Simulation summary

tetragonal LaCrAsS in P4/nmm by SCAN (remark: doubtful: it includes the strain energy of another functional's geometry) => formation energy from the elements -1.3 eV per atom
rhombohedral HfSnS4 in R-3m by PET-OMat-S (machine-learned potential) => formation energy from the elements -0.7 eV per atom
RuBNP in P-6m2 by MACE-MPA-0 (machine-learned potential) (remark: doubtful: it includes the strain energy of another functional's geometry) => formation energy from the elements 0.2 eV per atom
rhombohedral PdCoSi4 in R-3m by PET-OMat-S (machine-learned potential) => formation energy from the elements -0.3 eV per atom
monoclinic NbWN2Br2 in Cm by vdW-DF => formation energy from the elements -0.5 eV per atom
hexagonal MoReTe4 in P-6m2 by r2SCAN meta-GGA (remark: doubtful: it includes the strain energy of another functional's geometry) => formation energy from the elements -0.1 eV per atom
hexagonal ordered MoSe0.5Te1.5 in P-6m2 by r2SCAN meta-GGA (remark: doubtful: it includes the strain energy of another functional's geometry) => formation energy from the elements -0.4 eV per atom
tetragonal NiFe in P4mm by DFT (PBE) => formation energy from the elements 0.0 eV per atom